First-principles data

Within r2SCAN+rVV10//rev-vdW-DF2, SiF2* → SiF* + F* on Mo(110) precovered with 10.7 O/nm² (lateral cell area: 1.12 nm²) (remark: the same calculation in rev-vdW-DF2 missed its lab check on clean surfaces' barriers; the layer has a lower arrangement that the search missed; the layer rearranges into a higher form than its reference, and a lower one may exist) is found to have a reverse activation barrier from the separately adsorbed products of 1.25 eV and an energy of the transition state less that on the clean surface, both relative to the gas of 1.16 eV. Within DD-RSH-CAM, a Zn interstitial defect in anatase titanium(IV) oxide [I4_1/amd] (remark: a lower state may be missing; this method missed its lab check on levels) is found to have a zero phonon line (hole capture at charge +1) of 4.24 eV, a relaxation energy (hole capture at charge +1) of 0.94 eV, a mean phonon energy (hole capture at charge +1) of 94 meV, a lower bound on the Huang Rhys factor (hole capture at charge +1) of 10.0, a classical barrier to nonradiative capture (hole capture at charge +1) of 2.91 eV and an emission peak if radiative (hole capture at charge +1) of 3.30 eV. An O atom (bonded to H and O, and to Ta of the surface) of intact adsorbed H2O2 on bare cubic TaN(100), distorted (coverage 0.65 per nm²) was studied in r2SCAN+rVV10 (remark: the thin slab distorts; the surface is metastable, as it has a lower form; at best metastable, as a reacted form is lower), where its bond length O-H equals 0.97 Å, its bond length O-O equals 1.46 Å, its bond length O-Ta (to the surface) equals 2.26 Å and its height above the adsorbate-free surface's top heavy atom equals 1.6 Å. Re2ScO6 [P2_1/c] (r2SCAN-optimized geometry with lattice parameters b < c < a) was studied in r²SCAN, where its mean Fermi velocity equals 2.70 ×10⁵ m/s. Hf2Pd [I4/mmm] (r2SCAN structure) was studied in LAK + Boltzmann transport with a constant relaxation time (remark: the same calculation in r2SCAN missed its lab check on Hall coefficients for a constant mean free path), where its ordinary weak-field Hall coefficient at 295 K (negative if electron-like) (field along a) equals 2.44 ×10⁻¹⁰ m³/C, its ordinary weak-field Hall coefficient at 295 K (negative if electron-like) (field along c) equals -1.76 ×10⁻¹⁰ m³/C and its ordinary weak-field Hall coefficient at 295 K (negative if electron-like) (averaged over directions) equals 1.04 ×10⁻¹⁰ m³/C. a missing C atom near the interface of SiO2 on the polar faces of 4H-SiC (6.4 Å into the 4H-SiC from interface 1, the Si face, (0001), of 4H-SiC against SiO2, at a site bonded to 4 Si, Fermi level at the VBM of 4H-SiC, against graphite) was studied in HSE06 (remark: one site in one model; not checked against measurements), where its formation energy (charge +2) equals 1.61 eV, its formation energy (charge +1) equals 3.16 eV, its formation energy (charge 0) equals 4.77 eV, its formation energy (charge -1) equals 7.47 eV and its formation energy (charge -2) equals 10.23 eV. Within ωB97M-V/SMD//B3LYP-D4 with no outer waters, [PtCl6]2- (solvent: water) (octahedrally coordinated, singlet spin state) is found to have an intrinsic atomic orbital charge on Pt of 1.17 e and a mean intrinsic atomic orbital charge per Cl ligand of -0.53 e. acetic acid adsorbed on bare monoclinic ZrO2(-111) (coverage 0.75 per nm², reacted: split into C2H3O2 (on Zr) and H (on O), 1 O-H bond opened) was studied in ωB97M-V//r2SCAN+rVV10 (remark: other products may be lower), where its reactive adsorption energy from the gas (negative if exothermic) equals -2.93 eV. Within harmonic transition-state theory on optB88-vdW//rev-vdW-DF2, ScI3* dissociation into ScI2* + I* on ScSi(010) (Sc/Si termination, c < a < b setting) (remark: the same calculation in rev-vdW-DF2 missed its lab check on barriers) is found to have a log10 of the forward rate constant in s⁻¹ (200 °C) of 4.9, a log10 of the forward rate constant in s⁻¹ (300 °C) of 6.2, a log10 of the forward rate constant in s⁻¹ (400 °C) of 7.2 and a log10 of the reaction probability per collision from the gas (300 °C) of 0.0. halite-type AlN with chromium replacing 50% of the host cations (zero stress, one Al24Cr24N48 special quasirandom structure (SQS)) was studied in LDA (remark: not checked against measurements; an electronic state is unsure), where its lattice constant a equals 4.026 Å. The reaction O-[C3H9Si]* + Ru(EtCp)(dmpd) → O-Ru(EtCp)* + [C3H9Si]dmpd (Ru(EtCp)(dmpd) = (2,4-dimethylpentadienyl)(ethylcyclopentadienyl)ruthenium) at a full inhibitor layer of (dimethylamino)trimethylsilane (bound by SiMe3(NMe2) + H* → SiC3H9* + C2H7N; 2.8 per nm²) on non-crystalline SiO2 with 4.1 surface OH groups per square nanometer (1.45 nm² surface unit cell, gas-phase pressure of 10 Pa) was studied in transition-state theory on HSE06-D3(BJ)//r2SCAN+rVV10 (remark: not checked against measurements; from a constrained structure, not a true saddle; one patch of a glass that a learned potential made; the slab has a lower form; with estimated vibrations), where its log10 of the rate constant of the reaction from the adsorbed state in s⁻¹ (250 °C) equals -26.7. Within CCSD(T)//ωB97X-D3(BJ), the gas-phase dissociative ionization e⁻ + OsCp → Os⁺ + Cp + 2 e⁻ (remark: not checked against measurements; a large triples correction; a structure keeps a stray imaginary mode) is found to have a thermochemical threshold energy at 0 K of 11.75 eV. the aqueous cleavage of the Ti-N bond of Ti(OH)3-NH2 (a cluster model of the oxidised surface of a nitride of Ti) by HF (3 further explicit waters, etchant at 1 mol/L, a path on which the metal first binds the new group) was studied in r2SCAN-D4/SMD//B3LYP-D4 (remark: this method missed its lab check; includes the metal's uptake of water; the metal may hold too few waters), where its Gibbs energy of the reactant complex relative to the separated reactants (25 °C) equals -22.8 kJ/mol, its Gibbs energy of the first transition state relative to the separated reactants (Ti-F forms, 25 °C) equals -1.0 kJ/mol, its Gibbs energy of the intermediate relative to the separated reactants (with the bond whole and a new group other than water on the metal, 25 °C) equals -48.6 kJ/mol, its Gibbs energy of the second transition state relative to the separated reactants (Ti-N breaks, 25 °C) equals -20.7 kJ/mol and its Gibbs energy of the product complex relative to the separated reactants (25 °C) equals -50.7 kJ/mol. Within PBE0-D3(BJ), the gas-phase reaction W(CO)5(PF3) → W(CO)5 + PF3 is found to have a W-P distance to the leaving ligand in the reactant of 2.370 Å, a total Wiberg-Mayer bond order to the leaving ligand of 0.66, a relaxed force constant of the bond that breaks of 189 N/m, a Bader charge on the leaving ligand in the reactant of -0.10 e and an electronic dissociation energy to unrelaxed fragments of 205 kJ/mol. Within transition-state theory on r2SCAN+rVV10, the etch step (*N)3Si(NH2) + HF(g) + NH3(g) → (*N)3SiF + NH3(g) + NH3(g) (HF replacing NH2, with NH3 as the proton's relay) on β-Si3N4(10-10) surface with 4.5 NH2 groups and 4.5 NH groups per nm² (1.32 nm² slab model) (remark: this method missed its lab check on barriers) is found to have a log10 of the rate constant of crossing the barrier in s⁻¹ (from an intermediate, 25 °C) of 0.2, a log10 of the rate constant of crossing the barrier in s⁻¹ (from an intermediate, 250 °C) of 6.2 and a log10 of the rate constant of crossing the barrier in s⁻¹ (from an intermediate, 600 °C) of 9.5. Within PBEsol on r2SCAN geometries, the coherent twin interface on the (111) plane in zinc monoselenide [F-43m] (rotational twin, n-type, carrier concentration 2×10^20 cm^-3) (remark: not checked against measurements) is found to have a fault energy of 10.2 mJ/m².